DFT results

formula & system & theory & remark & result \\
\hline
4H-SiC & Mg$_{Si}$–C$_{i}$ center, on the quasi-cubic site of Si, net spin 0 μB at charge +2 and 1 μB at charge +1, in a metastable form at charge +2 & HISS & it has rearranged away from the named sites; the same atoms are lower as another defect; such values missed their lab check & classical (Franck-Condon) emission energy for radiative electron capture at charge +2 2.59 eV; vertical valence-band-to-defect transition energy, initial charge +2 1.09 eV \\
amorphous GeO2 & reaction Ge-O + NH3 → Ge-NH2 + H-O of one molecule with one Ge-O bond, at one 1.76 Å bond picked for a low product, with the attacked Ge bonded to 4 O, and the leaving O to 2 Ge at an angle of 142° to the bond & PBE0-D3(BJ) on r²SCAN+rVV10 geometries & barely checked against measurements; a learned potential made the glass; probably about 0.2 eV too low, to judge by coupled cluster on molecules & energy of the transition state with respect to the separated reactants (free molecule and glass) 0.02 eV; energy barrier relative to the most stable pre-reaction complex at the bond 0.55 eV \\
α-Al$_2$O$_3$ (1$\bar{1}$02) surface without adsorbates & etch step CH3Cl(g) → CH3 (on 1 O) + Cl (on 1 Al) (CH3Cl breaking its C-Cl bond), 1.22 nm² cell & r²SCAN+rVV10 & not checked against measurements & adsorption energy of the pre-reaction complex (negative if exothermic) -0.81 eV; energy of reaction (infinitely separated reactants to product) -1.20 eV \\
α-cristobalite SiO$_2$(101) with a single-silanol density of 4.9 nm⁻² & band of the Si-O stretch of OH bonded to Si (one mode per cell) at the reacting site after the step O-H* + Hf(NEt2)4 → O-Hf(NEt2)3* + HNEt2, 1.6 nm² cell & rev-vdW-DF2 & such values missed their lab check in r2SCAN+rVV10; the product may have lower forms & harmonic wavenumber 945 cm^-1 \\
amorphous Ga-Zn mixed oxide with a molar Ga-to-Zn ratio of 2:1 & O atom (bonded to 2 Ga and 1 Zn; 2.72 Å from the defect) at interstitial H (charge -1; as H on metal; nearest metals Ga at 1.5 Å, Ga at 2.5 Å, Ga at 2.8 Å, Ga at 3.0 Å and Ga at 3.1 Å) & HSE06 on r²SCAN geometries & such values missed their lab check; a learned potential made the glass; usually not the lowest form at this charge & ¹⁷O quadrupolar coupling constant C_Q 6.69 MHz \\
HfO$_2$(001) (monoclinic, hydroxylated, bridging OH at 7.6 nm⁻²) & N atom (in C11H24N3Zr; bonded to H, 2 C and Zr; donating an H bond to O) of reacted ZrCp(NMe2)3 (turned into C11H24N3Zr (with H from the slab, on Hf and O)), coverage 0.95 per nm² & r²SCAN ΔSCF on r²SCAN+rVV10 geometries & its lab check passed, but had no case like this; other products may be lower & N 1s binding energy (referenced to the vacuum level of the adsorbate-free surface, calibrated to one measured line) 405.13 eV \\
beta-Ga$_2$O$_3$ & C$_{i}$ defect, charge +4, no free-carrier scattering, 1e20 defects/cm³ & PBEsol (partly with r²SCAN force constants) + T-matrix and Boltzmann transport & the same calculation in r2SCAN missed its lab check on dopants that give free carriers; the defect's scattering is probably a little low; rough, as a distortion around the defect is nearly unstable & mean phonon scattering rate at 1.5 THz due solely to defect-induced IFC changes 110 ns⁻¹; mean phonon scattering rate at 2 THz due solely to defect-induced IFC changes 150 ns⁻¹; mean phonon scattering rate at 3 THz due solely to defect-induced IFC changes 230 ns⁻¹; mean phonon scattering rate at 4 THz due solely to defect-induced IFC changes 190 ns⁻¹; mean phonon scattering rate at 6 THz due solely to defect-induced IFC changes 220 ns⁻¹ \\
monoclinic (P21/c) ZrO2 with Pr on 18.8% of the cation sites and compensating vacancies on 4.69% of the O sites & stress-free, one quasi-random Zr26Pr6O61 cell & PBEsol & not checked against measurements & shortest axis of the pseudocubic unit cell 5.222 Å; intermediate-length cell edge in the pseudocubic setting 5.269 Å; largest of the three pseudocubic cell lengths 5.346 Å \\
hexagonal La$_2$O$_3$ & Cu$_{La}$ defect, net spin 2 μB at charge +2 and 1 μB at charge +1 & HSE06 & it has rearranged away from the named sites; the same atoms are lower as another defect; from an extrapolated curve; such values missed their lab check & reorganization energy in charge state +2, from the optimized geometry of charge state +1 0.94 eV; dimensionless Huang–Rhys coupling constant S for the defect relaxing in charge state +2 from its charge +1 geometry 36 \\
La_i in amorphous Zr$_{41}$Si$_{11}$N$_{48}$ & relaxed from the largest voids, mean over sites & PBEsol on r²SCAN geometries & the same calculation in r2SCAN missed its lab check; a learned potential made the glass; other atoms move most in some hops; single hops understate the barrier to diffusion & energy barrier of the most facile single hop 2.19 eV \\
an As vacancy near the interface of Al2O3 on As-terminated In0.5Ga0.5As(001) & 6.8 Å into the In0.5Ga0.5As from interface 1, the upper As-terminated (001) face of In0.5Ga0.5As against Al2O3, at a site bonded to 2 Ga + 2 In & HSE06 & one site in one model; one charge is only metastable; this method missed its lab check & ε(+3/+1) − E$_{VBM}$, In$_{0.5}$Ga$_{0.5}$As -0.24 eV; depth of the (+3/+1) level below the In$_{0.5}$Ga$_{0.5}$As conduction band minimum 0.76 eV; +3/+1 CTL referenced to the VBM of amorphous Al$_2$O$_3$ 3.82 eV; trap level (+3/+1) below E$_C$ of a-Al$_2$O$_3$ 1.62 eV; ε(+2/+1) − E$_{VBM}$, In$_{0.5}$Ga$_{0.5}$As -0.55 eV; depth of the (+2/+1) level below the In$_{0.5}$Ga$_{0.5}$As conduction band minimum 1.07 eV \\
decomposition of surface-bound CH$_3$O to surface-bound CH$_3$ and oxygen adatom on Ir(100) & - & harmonic transition-state theory on r²SCAN+rVV10//rev-vdW-DF2 & the same calculation in rev-vdW-DF2 missed its lab check on barriers & log10 of the forward rate coefficient in s⁻¹ at 200 °C -4.8; log10 of the forward rate coefficient in s⁻¹ at 300 °C -1.6; log10 of the forward rate coefficient in s⁻¹ at 400 °C 0.6; base-10 logarithm of the per-site reverse rate constant in s⁻¹ at 300 °C and unit coverages -4.8 \\